Calculated properties

- Ba2AuAs (space group Fm-3m), (111) surface: DFT-r2SCAN surface energy σ 0.50 J/m^2
- CoZn2Sn(212) slab (space group P42/mnm), no spin: DFT-PBEsol surface energy σ 1.23 J/m^2
- Ti7Mn8Sn5 (space group P4/m), (311) surface: DFT-r2SCAN surface energy σ 1.27 J/m^2
- Pt2In3Al (space group Ibam), (411) surface: DFT-r2SCAN surface energy σ 0.99 J/m^2
- Mn5Co2Al(011) slab (space group Pmn21): DFT-r2SCAN surface energy σ 1.88 J/m^2
- Cs3MgInSn3(010) slab (space group Pnma): DFT-r2SCAN surface energy σ 0.19 J/m^2
- LiBiSe2(01-12) slab (space group P3m1): r2SCAN+rVV10 surface energy σ 0.40 J/m^2
- BeSc2SiN4(101) slab (space group P21): DFT-r2SCAN surface energy σ 1.63 J/m^2
- Cs2SnGeCl6 (space group Fm-3m), (111) surface: DFT-r2SCAN (remark: may be polar) surface energy σ 0.33 J/m^2
- Mg2Ni2H(010) slab (space group Cmce), no spin: DFT-r2SCAN surface energy σ 1.17 J/m^2
- TiNb4Te8(10-10) slab (space group P63/mmc): r2SCAN+rVV10 surface energy σ 0.69 J/m^2
- CuAl2PN4 (space group I-42m), (110) surface: DFT-r2SCAN surface energy σ 2.34 J/m^2